Simulation summary

| formula | symmetry | method | result | measured |
|---|---|---|---|---|
| platinum monoboride (PtB) | P6̄m2 | r²SCAN+rVV10 | theoretical density 14.79 g cm⁻³; energy relative to competing phases 289 meV/atom; cohesive energy of the solid 6.12 eV/atom; density of states at the Fermi level 0.31 per eV per atom | PtB (hexagonal, P63/mmc): density 17.25 g/cm³ (theoretical density) |
| LaCoCu | P-6m2 | DFT-PBE | theoretical density 7.21 g cm⁻³; energy relative to competing phases 119 meV/atom; cohesive energy of the solid 4.29 eV/atom; density of states at the Fermi level 0.83 per eV per atom | - |
| VNi₂Pt₇ | Pm | DFT-r2SCAN | theoretical density 17.72 g cm⁻³; cohesive energy of the solid 5.60 eV/atom; density of states at the Fermi level 0.722 per eV per atom | - |
| Ca₃Ti₂Ta₂N₈ | C2/m | DFT-r2SCAN | theoretical density 6.09 g cm⁻³; energy relative to competing phases 29 meV/atom; cohesive energy of the solid 6.16 eV/atom | - |